{"formula": "Pt(MeCp)Me3 adsorbed on fluorinated α-Al2O3(0001), with 15.3 bridging F per nm²", "case": "coverage 0.73 per nm², intact", "xc": "r2SCAN+rVV10", "shortest nonbonded distance from H of the adsorbed species to F of the substrate surface [Å]": 2.41}
{"formula": "H₂ adsorption on fluorinated rutile-phase TiO₂(110) (5.2 F_t and 5.2 F_br per nm²)", "case": "coverage 0.87 per nm², intact", "xc": "r2SCAN+rVV10", "remark": "the surface is metastable, as it has a lower form", "shortest nonbonded distance from H of the adsorbed species to F of the substrate surface [Å]": 2.75, "largest change in H-H bond length on adsorption [Å]": 0.002}